Computed values

Cu2SiS3 [Imm2, No. 44] was studied in DFT-HSE06, where its magnetic moment equals 0.00 Bohr magnetons per atom.